Computed values

When tetragonal (P42/nmc) Hf0.75Zr0.25O2 with Ti on 3.12% of the cation sites (stress-free, one quasi-random Hf23Zr8TiO64 cell) is calculated with r2SCAN+rVV10, the mean Born effective charge on Ti atoms is 4.97 e, the mean Born effective charge on Hf atoms is 5.31 e, the mean Born effective charge on Zr atoms is 5.40 e and the mean Born effective charge on O atoms is -2.66 e.